Simulation summary

| Compound | Symmetry | Functional | Formation energy [eV atom⁻¹] |
|---|---|---|---|
| vanadium carbide (V₃C₂) | #63 | DFT-r2SCAN | -0.59 |